{"compound": "H/Mo(110) at a coverage of 28.6 atoms/nm²", "system": "recoil ejection of H from the surface, single trajectory, topmost H bonded to 1 surface Mo atom and given 2.838 eV of kinetic energy along the outward normal, 0.84 nm² supercell, T = 0 K", "method": "r2SCAN molecular dynamics", "site-projected magnetic moment of the H (atomic spheres) at 2.45 fs [Bohr magnetons]": 0.00, "site-projected magnetic moment of the H (atomic spheres) at 5.79 fs [Bohr magnetons]": 0.24, "site-projected magnetic moment of the H (atomic spheres) at 10.91 fs [Bohr magnetons]": 0.33, "site-projected magnetic moment of the H (atomic spheres) at 18.14 fs [Bohr magnetons]": 0.37, "site-projected magnetic moment of the H (atomic spheres) at 28.68 fs [Bohr magnetons]": 0.38, "site-projected magnetic moment of the H (atomic spheres) at 40.38 fs [Bohr magnetons]": 0.38}
{"compound": "bare p(2×2) buckled-dimer (100) surface of germanium modified by adding 4.7 HF per square nanometer", "system": "recoil ejection of H from the surface, single trajectory, H bonded to 1 surface Ge atom and 0.16 Å lower than the highest atom, given 3.387 eV of kinetic energy along the outward normal, 1.28 nm² supercell, T = 0 K", "method": "r2SCAN molecular dynamics", "site-projected magnetic moment of the H (atomic spheres) at 2.25 fs [Bohr magnetons]": 0.00, "site-projected magnetic moment of the H (atomic spheres) at 5.37 fs [Bohr magnetons]": 0.24, "site-projected magnetic moment of the H (atomic spheres) at 10.31 fs [Bohr magnetons]": 0.34, "site-projected magnetic moment of the H (atomic spheres) at 16.32 fs [Bohr magnetons]": 0.37}